Q: What does GGA-PBEsol give for a (11-20)-oriented ordered Ga0.25Al0.75As surface (space group No. 164) (5.6 Å film)?
A: The mean distance to the nearest neighbour is 2.450 Å, the distance between the film's outermost nuclei is 4.518 Å and the shortest distance between two atoms is 2.418 Å.

Q: What does GGA-PBE give for a (001)-oriented surface of cobalt metal (Co) (space group No. 227) (6.0 Å film)?
A: The mean distance to the nearest neighbour is 2.312 Å, the distance between the film's outermost nuclei is 4.837 Å and the shortest distance between two atoms is 2.187 Å.

Task: estimate the GGA-PBEsol result for the (10-10) surface of Zr3CN2 (space group P-3m1) (5.6 Å film).
Answer: mean distance to the nearest neighbour 2.080 Å, distance between the film's outermost nuclei 4.232 Å and shortest distance between two atoms 2.032 Å

Task: estimate the GGA-PBE result for a (110) film of AgCuNiSn (about 9 Å thick, with Au for the outermost Sn).
Answer: mean distance to the nearest neighbour 2.600 Å, height between the outermost atoms 7.377 Å and distance from a replaced site to the nearest atom of the rest of the film 2.558 Å

Q: What does GGA-PBEsol give for a (001)-oriented Ni2RuSi6 surface (space group No. 71) (17.4 Å film)?
A: The mean distance to the nearest neighbour is 2.341 Å, the distance between the film's outermost nuclei is 15.60 Å and the shortest distance between two atoms is 2.306 Å.

Q: What does GGA-PBEsol give for a (010)-oriented MoTa surface (space group No. 65) (11.5 Å film)?
A: The mean distance to the nearest neighbour is 2.720 Å, the distance between the film's outermost nuclei is 9.242 Å and the shortest distance between two atoms is 2.698 Å.

Task: estimate the GGA-PBEsol result for a (10-10)-oriented surface of columbium carbide (NbC) (space group No. 194) (10.7 Å film).
Answer: mean distance to the nearest neighbour 2.178 Å, distance between the film's outermost nuclei 9.296 Å and shortest distance between two atoms 2.135 Å

Q: What does GGA-PBE give for a (101)-oriented ZnMg2 surface (space group No. 139) (6.2 Å film)?
A: The mean distance to the nearest neighbour is 2.830 Å, the distance between the film's outermost nuclei is 5.066 Å and the shortest distance between two atoms is 2.823 Å.

Task: estimate the GGA-PBE result for a (11-20)-oriented TaTiSi2 surface (space group No. 166) (3.6 Å film).
Answer: mean distance to the nearest neighbour 2.451 Å, distance between the film's outermost nuclei 2.388 Å and shortest distance between two atoms 2.448 Å

Task: estimate the PBE+D3(BJ) result for a two-dimensional structure of GaIn2Se3 (space group No. 8) (1 layer).
Answer: mean distance to the nearest neighbour 2.581 Å, height between the outermost atoms 5.393 Å, lattice constant a 3.935 Å and lattice constant b 20.47 Å

Task: estimate the GGA-PBE result for the (001) surface of IrCoGeSi (space group P21) (9.6 Å film).
Answer: mean distance to the nearest neighbour 2.338 Å, distance between the film's outermost nuclei 8.856 Å and shortest distance between two atoms 2.246 Å

Task: estimate the GGA-PBE result for the (10-10) surface of RuNi (space group R-3m) (6.1 Å film).
Answer: mean distance to the nearest neighbour 2.505 Å, distance between the film's outermost nuclei 5.080 Å and shortest distance between two atoms 2.444 Å

Q: What does GGA-PBEsol give for a (100)-oriented ordered PdGe0.5Si0.5 surface (space group No. 4) (4.9 Å film)?
A: The mean distance to the nearest neighbour is 2.462 Å, the distance between the film's outermost nuclei is 3.349 Å and the shortest distance between two atoms is 2.403 Å.

Task: estimate the GGA-PBEsol result for a (11-20)-oriented CuCo6 surface (space group No. 166) (4.9 Å film).
Answer: mean distance to the nearest neighbour 2.359 Å, distance between the film's outermost nuclei 3.654 Å and shortest distance between two atoms 2.332 Å

Q: What does GGA-PBEsol give for a (001)-oriented rock salt indium mononitride surface (space group No. 225) (20.9 Å film)?
A: The mean distance to the nearest neighbour is 2.316 Å, the distance between the film's outermost nuclei is 18.58 Å and the shortest distance between two atoms is 2.302 Å.

Task: estimate the GGA-PBE result for a (110)-oriented Fe2MoTi surface (space group No. 123) (6.3 Å film).
Answer: mean distance to the nearest neighbour 2.501 Å, distance between the film's outermost nuclei 4.389 Å and shortest distance between two atoms 2.414 Å

Q: What does GGA-PBEsol give for a (10-10)-oriented surface of nickel monoaluminide (NiAl) (space group No. 166) (3.9 Å film)?
A: The mean distance to the nearest neighbour is 2.376 Å, the distance between the film's outermost nuclei is 2.631 Å and the shortest distance between two atoms is 2.350 Å.

Task: estimate the GGA-PBEsol result for a (110)-oriented AlZnSc2 surface (space group No. 225) (9.4 Å film).
Answer: mean distance to the nearest neighbour 2.849 Å, distance between the film's outermost nuclei 7.217 Å and shortest distance between two atoms 2.814 Å

Task: estimate the GGA-PBEsol result for the (110) surface of Ti5Te2Se2 (space group C2/m) (6.7 Å film).
Answer: mean distance to the nearest neighbour 2.528 Å, distance between the film's outermost nuclei 4.973 Å and shortest distance between two atoms 2.418 Å

Task: estimate the GGA-PBEsol result for a (0001)-oriented Ga2Li3 surface (space group No. 166) (13.8 Å film).
Answer: mean distance to the nearest neighbour 2.620 Å, distance between the film's outermost nuclei 12.52 Å and shortest distance between two atoms 2.573 Å

Q: What does GGA-PBEsol give for a (001)-oriented Ni4LuAs2 surface (space group No. 136) (9.3 Å film)?
A: The mean distance to the nearest neighbour is 2.388 Å, the distance between the film's outermost nuclei is 7.741 Å and the shortest distance between two atoms is 2.271 Å.

Q: What does GGA-PBE give for the (11-20) surface of RhCo (space group P-6m2) (8.0 Å film)?
A: The mean distance to the nearest neighbour is 2.491 Å, the distance between the film's outermost nuclei is 6.677 Å and the shortest distance between two atoms is 2.422 Å.

Q: What does GGA-PBEsol give for a (100)-oriented PtZrSi2 surface (space group No. 31) (6.1 Å film)?
A: The mean distance to the nearest neighbour is 2.536 Å, the distance between the film's outermost nuclei is 4.318 Å and the shortest distance between two atoms is 2.442 Å.

Task: estimate the GGA-PBE result for a (100)-oriented AlPtLa2Si2 surface (space group No. 44) (6.4 Å film).
Answer: mean distance to the nearest neighbour 2.699 Å, distance between the film's outermost nuclei 4.620 Å and shortest distance between two atoms 2.434 Å